{"compound": "WV2SnO8", "space_group": "Cmmm", "method": "DFT-HSE06", "theoretical electronic band gap [eV]": 1.21}
{"compound": "Cu6La2Ba4O13", "space_group": "Fmmm", "method": "r²SCAN+U", "theoretical electronic band gap [eV]": 1.01}
{"compound": "CuCsGeF6", "space_group": "C2", "method": "DFT-HSE06", "theoretical electronic band gap [eV]": 3.64}
{"compound": "LiAgPuBr6", "space_group": "P-31c", "method": "DFT-HSE06", "theoretical electronic band gap [eV]": 1.50}
{"compound": "CuLaGe", "space_group": "P6_3/mmc", "method": "DFT-HSE06", "theoretical electronic band gap [eV]": 0.00}
{"compound": "CaSrBa2Sb2O", "space_group": "Immm", "method": "DFT-HSE06", "theoretical electronic band gap [eV]": 0.90}
{"compound": "CeSrK2Se4", "space_group": "P2/m", "method": "DFT-HSE06", "theoretical electronic band gap [eV]": 1.69}
{"compound": "Ag4EuSb2", "space_group": "R-3m", "method": "DFT-HSE06", "theoretical electronic band gap [eV]": 0.00}
{"compound": "ZrTeSe4", "space_group": "C2/m", "method": "r²SCAN+rVV10", "theoretical electronic band gap [eV]": 0.71}
{"compound": "GaAgLiBr5", "space_group": "C2/c", "method": "r²SCAN+rVV10", "theoretical electronic band gap [eV]": 3.10}
{"compound": "Ga2Cu3Mg2", "space_group": "C2/m", "method": "DFT-r2SCAN", "theoretical electronic band gap [eV]": 0.00}
{"compound": "FeSm2N3", "space_group": "Immm", "method": "DFT-HSE06", "remark": "4f levels left out", "theoretical electronic band gap [eV]": 1.18}
{"compound": "Eu2O2CN2", "space_group": "P-3m1", "method": "DFT-HSE06", "theoretical electronic band gap [eV]": 2.70}
{"compound": "GaV9GeSi", "space_group": "Pmm2", "method": "DFT-r2SCAN", "theoretical electronic band gap [eV]": 0.00}
{"compound": "GdGePO", "space_group": "R-3m", "method": "r²SCAN+rVV10", "theoretical electronic band gap [eV]": 0.49}
{"compound": "U3CrLi4S8", "space_group": "C2/m", "method": "DFT-r2SCAN", "theoretical electronic band gap [eV]": 0.00}
{"compound": "GaCaSi", "space_group": "P-6m2", "method": "DFT-r2SCAN", "theoretical electronic band gap [eV]": 0.00, "observed": "GaCaSi (phase not stated): band gap = 0 eV (a metal, no gap)"}
{"compound": "Cr4GaAgS8", "space_group": "F-43m", "method": "DFT-HSE06", "theoretical electronic band gap [eV]": 1.81}
{"compound": "PtPdLa2P2", "space_group": "P-6m2", "method": "DFT-HSE06", "theoretical electronic band gap [eV]": 0.00}
{"compound": "GdTaO4", "space_group": "I41/a", "method": "DFT-HSE06", "theoretical electronic band gap [eV]": 6.18}
{"compound": "ZrPu3Li4Se8", "space_group": "R-3m", "method": "DFT-r2SCAN", "theoretical electronic band gap [eV]": 0.00}
{"compound": "Ca3GdTi4O12", "space_group": "Pm", "method": "DFT-HSE06", "theoretical electronic band gap [eV]": 0.00}
{"compound": "CoCaBaN2", "space_group": "C2/m", "method": "DFT-HSE06", "theoretical electronic band gap [eV]": 1.61}
{"compound": "InCuAgCl6", "space_group": "C2", "method": "DFT-HSE06", "theoretical electronic band gap [eV]": 1.73}
{"compound": "Ag5Sc4Y", "space_group": "P4/mmm", "method": "DFT-r2SCAN", "theoretical electronic band gap [eV]": 0.00}
{"compound": "Rb2PbZrSe4", "space_group": "P2/m", "method": "DFT-HSE06", "theoretical electronic band gap [eV]": 0.98}
{"compound": "FeLa2SbO7", "space_group": "Imma", "method": "DFT-HSE06", "theoretical electronic band gap [eV]": 3.42}
{"compound": "Sn3Ti7O20", "space_group": "Cmmm", "method": "DFT-HSE06", "theoretical electronic band gap [eV]": 3.30}
{"compound": "Sn3P2Se6", "space_group": "P-3", "method": "DFT-HSE06", "theoretical electronic band gap [eV]": 0.28}
{"compound": "AuBaLiSe2", "space_group": "Cmme", "method": "DFT-HSE06", "theoretical electronic band gap [eV]": 1.71}
{"compound": "GaTaMn2", "space_group": "Fm-3m", "method": "DFT-r2SCAN", "theoretical electronic band gap [eV]": 0.00}
{"compound": "AmAg5Ba2S6", "space_group": "C2/m", "method": "DFT-HSE06", "theoretical electronic band gap [eV]": 1.24}